Computed values

compound & case & method & zero-point correction to the reaction energy (to the separated products) [eV] \\
\hline
Si(100)-(2×1):H with one H per dimer atom & etch step (*Si)2SiH2 → the surface without it + SiH2(g) (SiH2 leaving; once the site has reacted with 1 H2), simulation cell of 1.18 nm² & r2SCAN+rVV10 & -0.20 \\